Computed values

* zirconium tantalum molybdenum carbide (Zr2Ta2MoC5) (Imm2, no. 44), (010) surface plane, film thickness 4.5 Å: DFT-HSE06 (remark: doubtful) average DOS within approximately ±0.2 eV of the Fermi level 0.206 states/eV per atom
* titanium tin carbide (Ti3SnC) (P4/mbm, no. 127), (100) surface plane, film thickness 8.9 Å: r2SCAN+SOC average DOS within approximately ±0.2 eV of the Fermi level 0.867 states/eV per atom
* barium palladium gold silicide (Ba2PdAu6Si) (R-3m, no. 166): BEEF-vdW average DOS within approximately ±0.2 eV of the Fermi level 0.412 states/eV per atom
* Pd2Cu intermetallic (I4/mmm, no. 139), (101) surface plane, film thickness 13.2 Å: r2SCAN+SOC average DOS within approximately ±0.2 eV of the Fermi level 1.134 states/eV per atom
* YCo4Sn6 (I-42m), (001) surface, 9.3 Å film: DFT-PBEsol average DOS within approximately ±0.2 eV of the Fermi level 0.678 states/eV per atom
* Zr3Pt3ZnAl2 intermetallic (Amm2, no. 38): r2SCAN+SOC average DOS within approximately ±0.2 eV of the Fermi level 0.478 states/eV per atom
* Ca3Pt4Ga2 intermetallic (C2/m, no. 12), (010) surface plane, film thickness 8.5 Å: DFT-r2SCAN average DOS within approximately ±0.2 eV of the Fermi level 0.478 states/eV per atom
* Cu3In intermetallic (P6_3/mmc, no. 194), (0001) surface plane, film thickness 10.7 Å: DFT-HSE06 average DOS within approximately ±0.2 eV of the Fermi level 0.287 states/eV per atom
* Mg2NiAg intermetallic (P4/mmm, no. 123), (110) surface plane, film thickness 19.5 Å: DFT-r2SCAN average DOS within approximately ±0.2 eV of the Fermi level 0.438 states/eV per atom
* GdCuGa3 intermetallic (I4mm, no. 107), (100) surface plane, film thickness 6.1 Å: HSE12 average DOS within approximately ±0.2 eV of the Fermi level 0.353 states/eV per atom, spin polarisation near the Fermi level 18.30 %, maximum local spin moment 7.186 μ_B
* V3Rh2 (I4/mmm), (101) surface, 8.6 Å film: DFT-PBEsol average DOS within approximately ±0.2 eV of the Fermi level 1.189 states/eV per atom
* Hf6FeNi intermetallic (I4/mmm, no. 139): DFT-PBEsol average DOS within approximately ±0.2 eV of the Fermi level 1.014 states/eV per atom, Voigt–Reuss–Hill shear modulus 55.68 GPa, VRH-averaged elastic modulus E 146.5 GPa, c11 204.4 GPa, c12 107.5 GPa, c13 97.87 GPa
* LaPt2Ga intermetallic (P6_3/mmc, no. 194), (10-10) surface plane, film thickness 15.2 Å: DFT-HSE06 average DOS within approximately ±0.2 eV of the Fermi level 0.440 states/eV per atom
* BaPdZnAl intermetallic (R3m, no. 160), (11-20) surface plane, film thickness 8.7 Å: DFT-HSE06 (remark: doubtful) average DOS within approximately ±0.2 eV of the Fermi level 0.613 states/eV per atom
* Ti2Cu3Al intermetallic (P6_3/mmc, no. 194), (10-10) surface plane, film thickness 4.3 Å: r2SCAN+D3(BJ) average DOS within approximately ±0.2 eV of the Fermi level 0.684 states/eV per atom, spin polarisation near the Fermi level 31.31 %, maximum local spin moment 1.264 μ_B
* IrCo2Ni intermetallic (P-6m2, no. 187), (11-20) surface plane, film thickness 5.2 Å: DFT (LDA) average DOS within approximately ±0.2 eV of the Fermi level 1.766 states/eV per atom, spin polarisation near the Fermi level -39.69 %, maximum local spin moment 1.901 μ_B
* La5NS4 (I4/mmm, no. 139), (100) surface plane, film thickness 8.1 Å: r2SCAN+SOC (remark: doubtful) average DOS within approximately ±0.2 eV of the Fermi level 0.478 states/eV per atom
* V8Pt (I4/mmm), (101) surface, 5.7 Å film: GAM average DOS within approximately ±0.2 eV of the Fermi level 1.491 states/eV per atom
* TiTaC2 (P-3m1), (10-10) surface, 3.6 Å film: DFT-r2SCAN average DOS within approximately ±0.2 eV of the Fermi level 0.390 states/eV per atom
* Sr2AgAl intermetallic (P2_1/m, no. 11): DFT-PBEsol average DOS within approximately ±0.2 eV of the Fermi level 0.760 states/eV per atom
* TiPd2Sn intermetallic, thin film exposing the (110) face, ≈9-Å-thick layer: DFT-PBEsol average DOS within approximately ±0.2 eV of the Fermi level 0.902 states/eV per atom
* CoPt3 intermetallic (Pmmm, no. 47), (110) surface plane, film thickness 4.4 Å: vdW-DF (remark: doubtful) average DOS within approximately ±0.2 eV of the Fermi level 1.500 states/eV per atom, spin polarisation near the Fermi level -40.62 %
* Cs3Te2Se2 (P-1, no. 2), (110) surface plane, film thickness 13.1 Å: vdW-DF3-opt1 average DOS within approximately ±0.2 eV of the Fermi level 0.277 states/eV per atom
* BaYPt2 (P4/mmm), (110) surface, 5.0 Å film: DFT-HSE06 (remark: doubtful) average DOS within approximately ±0.2 eV of the Fermi level 0.392 states/eV per atom
* MgYSc intermetallic (P4/nmm, no. 129), (100) surface plane, film thickness 8.4 Å: DFT-r2SCAN average DOS within approximately ±0.2 eV of the Fermi level 1.281 states/eV per atom
* CaAuZn2 intermetallic (Cmcm, no. 63): BEEF-vdW average DOS within approximately ±0.2 eV of the Fermi level 0.553 states/eV per atom
* LaCu2P2 (I4/mmm): r2SCAN+SOC average DOS within approximately ±0.2 eV of the Fermi level 0.318 states/eV per atom
* samarium gold silicide (SmAu2Si2) (I4/mmm, no. 139): HSE12s average DOS within approximately ±0.2 eV of the Fermi level 0.280 states/eV per atom, spin polarisation near the Fermi level 16.90 %, maximum local spin moment 5.878 μ_B
* Y2PdCuAl4 (Amm2), (010) surface, 6.4 Å film: DFT-HSE06 average DOS within approximately ±0.2 eV of the Fermi level 0.594 states/eV per atom
* VRu3 intermetallic (Pm-3m, no. 221), (111) surface plane, film thickness 13.0 Å: DFT-r2SCAN average DOS within approximately ±0.2 eV of the Fermi level 1.041 states/eV per atom
* Pt2GeBi (Pbcm, no. 57), (010) surface plane, film thickness 10.9 Å: DFT-PBEsol average DOS within approximately ±0.2 eV of the Fermi level 0.489 states/eV per atom
* AgZn4 intermetallic (I4/mmm, no. 139): HSE12 average DOS within approximately ±0.2 eV of the Fermi level 0.217 states/eV per atom